Calculated properties

Compound	Symmetry	Method	Minimum pair distance r_min around Ni sites [Å]
nickel monoaluminide	C2/m	r²SCAN	2.439